{"compound": "Ta3WB4", "space_group": "Amm2, orthorhombic", "method": "DFT (r2SCAN)", "partial DOS of Ta 5d states at EF per eV and Ta atom": 0.42, "partial DOS of W 5d states at EF per eV and W atom": 0.56, "partial DOS of B 2p states at EF per eV and B atom": 0.070}
{"compound": "Sr2MgIr4Sn3", "space_group": "P-4m2, tetragonal", "method": "DFT (r2SCAN)", "partial DOS of Sr 4d states at EF per eV and Sr atom": 0.30, "partial DOS of Ir 5d states at EF per eV and Ir atom": 0.38, "partial DOS of Sn 5s states at EF per eV and Sn atom": 0.058, "partial DOS of Sn 5p states at EF per eV and Sn atom": 0.30}